DFT results

Compound  Space group  System  Functional  Remark  Result
diamond (C)  -  Cu_C defect, charge -1, 2 unpaired electrons, no free-carrier scattering, 1e20 defects/cm³  HSE06 (partly with r2SCAN force constants) + T-matrix and Boltzmann transport  the same calculation in r2SCAN missed its lab check on dopants that give free carriers; leaves out scattering by the defect's spin or reorientation; rough, as its spin state depends on the k-points  lattice thermal conductivity κ_L at 300 K in the mass-only approximation for defect scattering 704 W m-1 K-1; phonon thermal conductivity at 300 K with defect-induced force-constant changes but no mass difference 568 W m-1 K-1
3C-SiC  F-43m  Al_C defect, charge +1, 2 unpaired electrons, no free-carrier scattering, 1e20 defects/cm³  HSE06 (partly with r2SCAN force constants) + T-matrix and Boltzmann transport  the same calculation in r2SCAN missed its lab check on dopants that give free carriers; the defect's scattering is probably a little low; leaves out scattering by the defect's spin or reorientation; may not be converged in the phonon mesh; rough, as its electronic state depends on the k-points  phonon thermal conductivity at 300 K with defect-induced force-constant changes but no mass difference 201 W m-1 K-1
zinc-blende AlSb  -  C_Sb defect, charge -1, no free-carrier scattering, 1e20 defects/cm³  r2SCAN + T-matrix and Boltzmann transport  this method missed its lab check on dopants that give free carriers  lattice thermal conductivity κ_L at 300 K in the mass-only approximation for defect scattering 31.9 W m-1 K-1
zinc-blende GaAs  -  Cu_Ga defect, charge -2, no free-carrier scattering  PBEsol (partly with r2SCAN force constants) + T-matrix and Boltzmann transport  the same calculation in r2SCAN missed its lab check on dopants that give free carriers; the defect's scattering is probably a little low; the change in the bonds probably reaches beyond the atoms calculated  k_L (300 K, defect conc. 1e17 cm⁻³) 35.9 W m-1 K-1; lattice thermal conductivity (LTC) with 1 × 10^18 defects/cm^3 at T = 300 K 35.9 W m-1 K-1; phonon thermal conductivity at 300 K and a defect density of 1 × 10¹⁹ cm⁻³ 35.1 W m-1 K-1; κ_L at 300 K with 1 × 10²⁰ defects/cm³ 30.2 W m-1 K-1; lattice thermal conductivity at 300 K for a defect concentration of 1 × 10²¹ cm⁻³ 18.2 W m-1 K-1
alpha-Al2O3  R-3c  P on O's site, charge -1, no free-carrier scattering, averaged over directions  PBEsol (partly with r2SCAN force constants) + T-matrix and Boltzmann transport  the same calculation in r2SCAN missed its lab check on dopants that give free carriers; the defect's scattering is probably a little low  k_L (300 K, defect conc. 1e17 cm⁻³) 36.4 W m-1 K-1; lattice thermal conductivity (LTC) with 1 × 10^18 defects/cm^3 at T = 300 K 36.3 W m-1 K-1; phonon thermal conductivity at 300 K and a defect density of 1 × 10¹⁹ cm⁻³ 34.9 W m-1 K-1; κ_L at 300 K with 1 × 10²⁰ defects/cm³ 27.1 W m-1 K-1; lattice thermal conductivity at 300 K for a defect concentration of 1 × 10²¹ cm⁻³ 13.9 W m-1 K-1
wurtzite AlN  P63mc  Co on Al's site, charge -1, 3 unpaired electrons, no free-carrier scattering, 1e20 defects/cm³, averaged over directions  HSE06 (partly with r2SCAN force constants) + T-matrix and Boltzmann transport  the same calculation in r2SCAN missed its lab check on dopants that give free carriers; the defect's scattering is probably a little low; leaves out scattering by the defect's spin or reorientation  phonon thermal conductivity at 300 K with defect-induced force-constant changes but no mass difference 240 W m-1 K-1
beta-Si3N4  -  averaged over directions  HSE06 (partly with r2SCAN force constants) + Boltzmann transport (3- and 4-phonon scattering)  the same calculation in r2SCAN missed its lab check; this method makes the pure crystal's conductivity far too high  lattice thermal conductivity at 300 K without isotope scattering 215 W m-1 K-1
wurtzite BeO  P63mc  Mg on Be's site, neutral, 1e20 defects/cm³, averaged over directions  PBEsol (partly with r2SCAN force constants) + T-matrix and Boltzmann transport  the same calculation in r2SCAN missed its lab check  lattice thermal conductivity κ_L at 300 K in the mass-only approximation for defect scattering 259 W m-1 K-1; phonon thermal conductivity at 300 K with defect-induced force-constant changes but no mass difference 238 W m-1 K-1
BN  F-43m  Hf on B's site, charge +1, no free-carrier scattering, 1e20 defects/cm³  HSE06 (partly with r2SCAN force constants) + T-matrix and Boltzmann transport  the same calculation in r2SCAN missed its lab check on dopants that give free carriers; the defect's scattering is probably a little low; from a small supercell, whose images affect the defect strongly  phonon thermal conductivity at 300 K with defect-induced force-constant changes but no mass difference 330 W m-1 K-1
bixbyite In2O3  Ia-3  P on O's site, charge +5, P relaxed off the site, like an interstitial beside a vacancy, no free-carrier scattering, 1e20 defects/cm³  r2SCAN + T-matrix and Boltzmann transport  this method missed its lab check on dopants that give free carriers; the defect's scattering is probably a little low; may not be converged in the phonon mesh; rough, as an atom is too loosely held to be harmonic  phonon thermal conductivity k_ph at 300 K for a Casimir length of 20 nm 2.70 W m-1 K-1; phonon thermal conductivity k_ph at 300 K for a Casimir length of 100 nm 3.43 W m-1 K-1; phonon thermal conductivity k_ph at 300 K for a Casimir length of 1000 nm 4.27 W m-1 K-1
ZnInGaO4  R3m  H_i defect, ordered model, charge +1, no free-carrier scattering, 1e20 defects/cm³, averaged over directions  HSE06 (partly with r2SCAN force constants) + T-matrix and Boltzmann transport  the same calculation in r2SCAN missed its lab check on dopants that give free carriers; the defect's scattering is probably a little low; the real, disordered material conducts heat much less well; rough, as an atom is too loosely held to be harmonic  LTC at 300 K with the defect modelled as massless and altering only the interatomic force constants 19.3 W m-1 K-1
cubic AlAs  -  Zr_Al defect, charge +1, no free-carrier scattering, 1e20 defects/cm³  r2SCAN + T-matrix and Boltzmann transport  this method missed its lab check on dopants that give free carriers; the defect's scattering is probably a little low  phonon thermal conductivity k_ph at 300 K for a Casimir length of 20 nm 6.81 W m-1 K-1; phonon thermal conductivity k_ph at 300 K for a Casimir length of 100 nm 13.5 W m-1 K-1; phonon thermal conductivity k_ph at 300 K for a Casimir length of 1000 nm 22.2 W m-1 K-1
diamond cubic Si  Fd-3m  W_Si defect, neutral, 2 unpaired electrons, 1e20 defects/cm³  r2SCAN + T-matrix and Boltzmann transport  this method missed its lab check; leaves out scattering by the defect's spin or reorientation  lattice thermal conductivity κ_L at 300 K in the mass-only approximation for defect scattering 60.6 W m-1 K-1; phonon thermal conductivity at 300 K with defect-induced force-constant changes but no mass difference 107 W m-1 K-1
wurtzite GaN  P63mc  Zr on Ga's site, charge +1, no free-carrier scattering, 1e20 defects/cm³, averaged over directions  HSE06 (partly with r2SCAN force constants) + T-matrix and Boltzmann transport  the same calculation in r2SCAN missed its lab check on dopants that give free carriers; the defect's scattering is probably a little low; from a small supercell, whose images affect the defect strongly  phonon thermal conductivity at 300 K with defect-induced force-constant changes but no mass difference 165 W m-1 K-1
wurtzite ZnO  P63mc  Sc on Zn's site, charge +1, no free-carrier scattering, 1e20 defects/cm³, averaged over directions  HSE06 (partly with r2SCAN force constants) + T-matrix and Boltzmann transport  the same calculation in r2SCAN missed its lab check on dopants that give free carriers; the defect's scattering is probably a little low  phonon thermal conductivity at 300 K with defect-induced force-constant changes but no mass difference 47.7 W m-1 K-1
diamond-cubic Ge  Fd-3m  Au on Ge's site, charge -1, no free-carrier scattering  HSE06 (partly with r2SCAN force constants) + T-matrix and Boltzmann transport  the same calculation in r2SCAN missed its lab check on dopants that give free carriers; rough, as its electronic state depends on the k-points; the force constants are rough  k_L (300 K, defect conc. 1e17 cm⁻³) 66.0 W m-1 K-1; lattice thermal conductivity (LTC) with 1 × 10^18 defects/cm^3 at T = 300 K 62.3 W m-1 K-1; phonon thermal conductivity at 300 K and a defect density of 1 × 10¹⁹ cm⁻³ 47.8 W m-1 K-1; κ_L at 300 K with 1 × 10²⁰ defects/cm³ 23.5 W m-1 K-1
zinc-blende AlP  F-43m  vacancy on Al's site, charge -3, no free-carrier scattering, 1e20 defects/cm³  HSE06 (partly with r2SCAN force constants) + T-matrix and Boltzmann transport  the same calculation in r2SCAN missed its lab check on dopants that give free carriers; the defect's scattering is probably a little low; the change in the bonds probably reaches beyond the atoms calculated; a lower structure may have been missed; this charge state may not be the stable one  phonon thermal conductivity k_ph at 300 K for a Casimir length of 20 nm 9.53 W m-1 K-1; phonon thermal conductivity k_ph at 300 K for a Casimir length of 100 nm 17.2 W m-1 K-1; phonon thermal conductivity k_ph at 300 K for a Casimir length of 1000 nm 28.1 W m-1 K-1
cubic InP  F-43m  H_P defect, charge +2, H relaxed off the site, no free-carrier scattering, 1e20 defects/cm³  HSE06 (partly with r2SCAN force constants) + T-matrix and Boltzmann transport  the same calculation in r2SCAN missed its lab check on dopants that give free carriers; the defect's scattering is probably a little low  phonon thermal conductivity k_ph at 300 K for a Casimir length of 20 nm 3.27 W m-1 K-1; phonon thermal conductivity k_ph at 300 K for a Casimir length of 100 nm 5.73 W m-1 K-1; phonon thermal conductivity k_ph at 300 K for a Casimir length of 1000 nm 8.90 W m-1 K-1
MgO  Fm-3m  As_i defect, charge +3, no free-carrier scattering, 1e20 defects/cm³  HSE06 (partly with r2SCAN force constants) + T-matrix and Boltzmann transport  the same calculation in r2SCAN missed its lab check on dopants that give free carriers; the defect's scattering is probably a little low  phonon thermal conductivity k_ph at 300 K for a Casimir length of 20 nm 12.6 W m-1 K-1; phonon thermal conductivity k_ph at 300 K for a Casimir length of 100 nm 17.3 W m-1 K-1; phonon thermal conductivity k_ph at 300 K for a Casimir length of 1000 nm 22.3 W m-1 K-1
zinc-blende BAs  -  N_As defect, charge -1, 1 unpaired electron, N relaxed off the site, no free-carrier scattering, 1e20 defects/cm³  r2SCAN + T-matrix and Boltzmann transport  this method missed its lab check on dopants that give free carriers; leaves out scattering by the defect's spin or reorientation  phonon thermal conductivity k_ph at 300 K for a Casimir length of 20 nm 17.9 W m-1 K-1; phonon thermal conductivity k_ph at 300 K for a Casimir length of 100 nm 44.5 W m-1 K-1; phonon thermal conductivity k_ph at 300 K for a Casimir length of 1000 nm 82.8 W m-1 K-1
zinc-blende InAs  -  Cl_As defect, charge +2, no free-carrier scattering, 1e20 defects/cm³  HSE06 (partly with r2SCAN force constants) + T-matrix and Boltzmann transport  the same calculation in r2SCAN missed its lab check on dopants that give free carriers; the defect's scattering is probably a little low  phonon thermal conductivity at 300 K with defect-induced force-constant changes but no mass difference 10.5 W m-1 K-1
zinc-blende GaP  F-43m  phosphorus vacancies, charge +3, no free-carrier scattering  HSE06 (partly with r2SCAN force constants) + T-matrix and Boltzmann transport  the same calculation in r2SCAN missed its lab check on dopants that give free carriers; the defect's scattering is probably a little low; a lower structure may have been missed; this charge state may not be the stable one  k_L (300 K, defect conc. 1e17 cm⁻³) 113 W m-1 K-1; lattice thermal conductivity (LTC) with 1 × 10^18 defects/cm^3 at T = 300 K 103 W m-1 K-1; phonon thermal conductivity at 300 K and a defect density of 1 × 10¹⁹ cm⁻³ 66.4 W m-1 K-1; κ_L at 300 K with 1 × 10²⁰ defects/cm³ 28.8 W m-1 K-1; lattice thermal conductivity at 300 K for a defect concentration of 1 × 10²¹ cm⁻³ 10.1 W m-1 K-1
baddeleyite-type HfO2  -  B_Hf defect, charge -1, B relaxed off the site, like an interstitial beside a vacancy, no free-carrier scattering, 1e20 defects/cm³, averaged over directions  HSE06 (partly with r2SCAN force constants) + T-matrix and Boltzmann transport  the same calculation in r2SCAN missed its lab check on dopants that give free carriers; the host's anharmonic force constants fit less well than usual  lattice thermal conductivity κ_L at 300 K in the mass-only approximation for defect scattering 12.2 W m-1 K-1